1. rutile TiO2 with 4 interstitial H and 1 Ti vacancy in 16 formula units, most stable configuration found, cell and ions fully relaxed, P1 symmetry, ideal rutile axes (a ≤ b): r2SCAN+rVV10 (remark: not checked against measurements; the rutile cell can't hold a distortion that may lower it) unit-cell edge length a 4.602 Å, length of lattice vector b 4.617 Å, length of lattice vector c 2.949 Å, volume per f.u. 31.33 Å^3, maximum angular distortion of the unit cell from 90° 0.4 deg
2. AlN, layered hexagonal, buckling suppressed by constraint, cation-site dopants Zn (16.7%) and Si (16.7%), on a wurtzite-phase (0001) template at 0% epitaxial strain, single quasirandom Al32Zn8Si8N48 supercell: LDA (remark: not checked against measurements) unit-cell edge length a 3.079 Å, unit-cell dimension along the c axis 4.522 Å
3. 16-formula-unit anatase TiO2 cell containing 1 substitutional La_Ti and 1 interstitial Li_i, lowest in energy of the arrangements tried, cell shape and volume relaxed, space group P1, parent anatase cell axes with a ≤ b: r2SCAN+rVV10 (remark: not checked against measurements) unit-cell edge length a 3.801 Å, length of lattice vector b 3.826 Å, length of lattice vector c 9.889 Å, volume per f.u. 35.95 Å^3, maximum angular distortion of the unit cell from 90° 0.2 deg
4. Lu2Ni2Al in #71: PBEsol lattice parameter along the a axis 4.0804 Å, length of lattice vector b 5.2376 Å, length of lattice vector c 8.019 Å
5. indium-doped wurtzite ZnO (8.33% of the cation sites) with 4.17% compensating cation vacancies, cell and ions relaxed to zero stress, single Zn42In4O48 SQS cell: r²SCAN (remark: not checked against measurements) unit-cell edge length a 3.277 Å, unit-cell dimension along the c axis 5.189 Å
6. zinc blende Al0.67Sc0.33N with Ca on 2.08% of the cation sites and Si on 2.08% of the cation sites, stress-free, one quasi-random Al30Sc16SiCaN48 cell: r2SCAN+rVV10 (remark: not checked against measurements) unit-cell edge length a 4.543 Å
7. CdS in #216: PBEsol lattice parameter along the a axis 5.825 Å [measured: a = 5.82 Å (zincblende, 300 K)]
8. layered hexagonal GaN alloyed with Nd (25% of the cation sublattice), flat layers imposed, cell and ions relaxed to zero stress, single Ga36Nd12N48 SQS cell: r²SCAN (remark: not checked against measurements) unit-cell edge length a 3.485 Å, unit-cell dimension along the c axis 5.159 Å